Simulation summary

| Crystal | Symmetry | Functional | Density of states within about 0.4 eV of the Fermi level [states/eV per atom] |
|---|---|---|---|
| SnGeSb4Te8 | C2/m | PBE | 0.435 |